Computed values

| Crystal | Space group | Functional | Remark | Mean density of states in a window of roughly ±0.2 eV centred on EF [states/eV per atom] |
|---|---|---|---|---|
| CsIn | Fd-3m | PBEsol | doubtful | 0.184 |